Computed values

Ag2SnAsSe4 (#1), neutral Se self-interstitial, supercell size: 32 atoms by r²SCAN => maximum host-atom displacement Δr_max 1.128 Å
InAl5PAs5 (#8) by GGA-PBEsol => volume per atom 23.3 Å3/atom
TaTe5 (Cmcm), sheet, 2 layers by optB88-vdW (remark: doubtful) => work function 4.28 eV
Ca2Cu3Ge (#194) by PET-MAD-S 1.6 (machine-learned potential) => arithmetic mean of the Voigt and Reuss shear moduli 38.01 GPa, Young's modulus (Voigt–Reuss–Hill average) 96.42 GPa, elastic modulus C11 119.7 GPa, elastic modulus C12 43.94 GPa, elastic modulus C13 39.58 GPa, elastic modulus C33 139.5 GPa
(111) L12 Pd3Ag surface, d_slab = 11.3 Å by GGA-PBEsol => surface formation energy 1.49 J/m2
Ba2SrS3, (100) film, about 11 Å thick ({110} on the underlying cubic axes) by mBEEF => ionization potential 4.09 eV
In4Ga3N7 (#160), neutral In antisite on the Ga site (site 1 of 3), relative to the pure elements, supercell of 42 atoms by HSE (remark: doubtful: it includes the strain energy of another functional's geometry) => defect formation enthalpy ΔHf 0.87 eV
SiTe (#164), isolated sheet, 2-layer-thick film by r²SCAN => mean density of states in a window of roughly ±0.2 eV centred on EF 0.114 states/eV per atom